YbGa3 [Pm-3m, No. 221] | DFT-r2SCAN | net magnetic moment: 0.00 μB/atom
TlZnGaSe4 [I-4, No. 82] | optB86b-vdW | net magnetic moment: 0.00 μB/atom
Nb2AlN [P63/mmc] | DFT-r2SCAN | net magnetic moment: 0.00 μB/atom
PbSn2Se3 [Cmc21, No. 36] | r2SCAN+rVV10 | net magnetic moment: 0.00 μB/atom
NH4GaBr4 [I41/a] | HSE06+D3 | net magnetic moment: 0.00 μB/atom
BaNbO2N [Pmc21, No. 26] | r2SCAN+rVV10 | net magnetic moment: 0.00 μB/atom
RbAg(IO3)4 [P1, No. 1] | DFT-r2SCAN | net magnetic moment: 0.00 μB/atom
Rb2TaNbO6 [Ima2, No. 46] | DFT-r2SCAN | net magnetic moment: 0.00 μB/atom
AgBrCl [C2/m, No. 12] | r2SCAN+rVV10 | net magnetic moment: 0.00 μB/atom
AgCd2NbF6 [P-31m, No. 162] | r2SCAN+rVV10 | net magnetic moment: 0.00 μB/atom
Cu3Sb [I4/mmm, No. 139] | DFT-r2SCAN | net magnetic moment: 0.00 μB/atom
Ba2ScPaO6 [Fm-3m] | r2SCAN+rVV10 | net magnetic moment: 0.00 μB/atom
LiB3 [I4/mcm, No. 140] | DFT-r2SCAN | net magnetic moment: 0.00 μB/atom
RuIrInSn3 [R3m] | DFT-r2SCAN | net magnetic moment: 0.00 μB/atom
RbBiTi2O6 [R3m] | DFT-r2SCAN | net magnetic moment: 0.00 μB/atom
LiYbAs [Pnma, No. 62] | DFT-r2SCAN | net magnetic moment: 0.00 μB/atom
Ba3Mg3CuHg2 [P-62m] | DFT-PBEsol | net magnetic moment: 0.00 μB/atom
KTlCl2 [P4/mmm, No. 123] | optB86b-vdW | net magnetic moment: 0.00 μB/atom
SrBeSi2 [Cmcm, No. 63] | vdW-DF-cx | net magnetic moment: 0.00 μB/atom
NaRh2AgBi2 [P-3m1, No. 164] | r2SCAN+rVV10 | net magnetic moment: 0.00 μB/atom
ScAlO3 [R3m] | DFT-r2SCAN | net magnetic moment: 0.00 μB/atom
NiP2 [Pnnm, No. 58] | DFT-r2SCAN | net magnetic moment: 0.00 μB/atom
BaMgBi2 [I4/mmm] | r2SCAN+rVV10 | net magnetic moment: 0.00 μB/atom
olivine-type Mg2SnS4 | DFT-r2SCAN | net magnetic moment: 0.00 μB/atom